Computed values

r2SCAN run on intermetallic Zr₃Pd₁₂In in P4/mmm finished: formation energy from the elements = -0.78 eV/atom
r²SCAN+rVV10 run on C8H16CuIN2 in C2221 finished: effective mass of electrons = 1.40 m₀